HSE06 run on RbMgH2F (P4/mmm) finished: density ρ = 3.155 g/cc, mean nearest-neighbor separation = 2.218 angstrom, a-axis lattice constant = 4.101 angstrom, cell length c = 4.093 angstrom, mean Mg-site bond distance (CN = 6) = 2.049 angstrom
r2SCAN run on Mg6GeO8 (Fm-3m), -1.5% (001) biaxial strain finished: density ρ = 4.003 g/cc, mean nearest-neighbor separation = 1.988 angstrom, shortest O nearest-neighbour distance = 1.898 angstrom, maximum first-shell bond length around oxygen = 2.120 angstrom, ε_⊥ (normal to the (001) plane) = 1.015 %